formula; symmetry; system; method; remark; result; expt.
monoclinic LaGaSi; No. 12; -; LDA; -; ΔHf -0.61 eV per atom; -
Ta3Nb2Mo; Cmmm; -; HSE06; -; ΔHf -0.08 eV per atom; -
tetragonal InSn; No. 123; ε_[100] = +2%, uniaxial; r2SCAN; -; "average DOS within approximately ±0.2 eV of the Fermi level 0.494 states/eV per atom; avg. Fermi velocity vF 11.84 10⁵ m/s"; -
orthorhombic VHf2MoC4; No. 47; -; HSE06; doubtful: it includes the strain energy of another functional's geometry; ΔHf -0.49 eV per atom; -
Sr2RuZnO6; C2/m; -; PBEsol; without LO-TO splitting; maximum zone-center phonon frequency (no LO-TO splitting) 737 cm-1; -
KLaIn2I5Cl; P1; -; PBEsol; without LO-TO splitting; maximum zone-center phonon frequency (no LO-TO splitting) 216 cm-1; -
B6N5P; Pmm2; -; r2SCAN; -; computed direct band gap 0.667 eV; -
orthorhombic YPd; No. 63; ε_[010] = +1.2%, uniaxial; HSE06; without LO-TO splitting; maximum zone-center phonon frequency (no LO-TO splitting) 163 cm-1; -
tetragonal Cs2AuCdI; No. 129; -; PBEsol; -; lowest optical phonon frequency at Γ (imaginary shown as negative) 10.16 cm-1; -
LiBaSrCuO4; Pmmm; -; r²SCAN+rVV10; -; "directionally averaged hole effective mass (harmonic mean) 1.082 m0; energy relative to the composition-weighted average of LiSr2CuO4 and LiBa2CuO4 in their P4/mmm forms 14.22 meV atom⁻¹"; -
PbCdSe2; R3m; -; LDA; -; bulk modulus K 42 GPa; -
fluorite-type BaBr2; Fm-3m; -; PET-OMAD-S (machine-learned potential); without LO-TO splitting; maximum zone-center phonon frequency (no LO-TO splitting) 100 cm-1; -
monoclinic Cu2SiS3; Cc; -1.5% biaxial strain in the (001) plane; r2SCAN; -; "length of lattice vector a 6.213 Å; lattice parameter b 10.94 Å; unit-cell edge length c 6.340 Å; ρ_calc 4.073 g/cm³; average nearest-neighbor distance ⟨dNN⟩ 2.163 Å; d_min(Si–first shell) 2.089 Å"; "Cu2SiS3 (low-temperature form, Cc): a = 5.29, c = 10.156 Å (298 K, on the paper's own axes); unstrained Cu2SiS3 (low-temperature, Cc): density 3.63 g/cm³"
tetragonal Mn2CoZn; No. 99; under biaxial strain of +0.75% in the (100) plane; mBEEF; -; net magnetization 2.28 μB/atom; -
monoclinic Pb5CdSe6; No. 12; -; HSE06; -; volume 28.3 Å³ per atom; -
Cu2Ga2SSe3; C2; -; SevenNet-0 (machine-learned potential); -; volume 21.7 Å³ per atom; -
Sc3Sb2; R-3m; -; r2SCAN; -; ΔHf -0.78 eV per atom; -
orthorhombic Sc2AlN3; No. 71; +3.6% axial strain along [010] at fixed cross-section; HSE06; -; "computed direct band gap 2.964 eV; E_strained − E_unstrained 13.37 meV atom⁻¹; uniaxial stress (tension positive) 10.89 GPa"; -
rhombohedral CsK2Au3Bi2; No. 166; -; PET-OMAD-S (machine-learned potential); -; ΔHf -0.34 eV per atom; -
trigonal Mo2CrS2Se4; No. 156; -; r²SCAN+rVV10; "not the ground state; doubtful"; volume 19.7 Å³ per atom; -
NaRhF6; R-3; -; SevenNet-0 (machine-learned potential); doubtful: it relaxed to a cell whose proportions differ from the given one's by over 8%; lowest optical phonon frequency at Γ (imaginary shown as negative) 42.27 cm-1; -
monoclinic VTi3Si2Ge2; No. 6; constrained to the ZrTi3Si2Ge2 lattice; r2SCAN; -; resistivity ρ at 300 K 59.1 uOhm cm; -
orthorhombic Fe3PdB2; No. 42; -; BEEF-vdW; -; "average DOS within approximately ±0.4 eV of the Fermi level 0.604 states/eV per atom; spin polarisation near the Fermi level -36.39 %; largest on-site spin moment 2.385 μB"; -
tetragonal ordered CsMgAs0.5Sb0.5; No. 99; -; PBEsol; -; "C13 11.48 GPa; C33 25.38 GPa; C44 9.97 GPa; ν_VRH 0.213; polycrystalline longitudinal sound velocity 3.009 km/s; vt (polycrystal) 1.817 km/s"; -
tetragonal FeCo4Al3; No. 123; -; PBEsol; -; "average DOS within approximately ±0.2 eV of the Fermi level 0.421 states/eV per atom; spin polarisation near the Fermi level 20.25 %; modulus of rigidity (Hill average) 110.5 GPa; Hill Young's modulus EH 279.4 GPa; C11 299.1 GPa; C12 142.4 GPa"; -
tetragonal LaY2Cd; No. 123; constrained to the LaY2In lattice; HSE06; -; "average DOS within approximately ±0.2 eV of the Fermi level 0.962 states/eV per atom; avg. Fermi velocity vF 3.413 10⁵ m/s"; -
tetragonal Y2ScCu3; No. 123; -; PET-OMAD-S (machine-learned potential); -; volume 18.8 Å³ per atom; -
cubic ordered TiGa0.5Al0.5; No. 225; constrained to the Sc2GaAl lattice; r2SCAN; -; net magnetization 0.48 μB/atom; -
Nb2Sn; Cmmm; on the lattice of Hf2Sn; r2SCAN; without LO-TO splitting; maximum zone-center phonon frequency (no LO-TO splitting) 192 cm-1; -
tetragonal Y2GeMoO8; No. 82; -; LMBJ; doubtful; directionally averaged hole effective mass (harmonic mean) 4.787 m0; -
orthorhombic SrCaAu2Zn; No. 44; ε_[001] = -1%, uniaxial; PBEsol; -; "average DOS within approximately ±0.2 eV of the Fermi level 0.446 states/eV per atom; E_strained − E_unstrained 0.490 meV atom⁻¹; uniaxial stress (tension positive) -0.649 GPa"; -
tetragonal TaPd4; No. 87; -; HSE06; -; ΔHf -0.52 eV per atom; -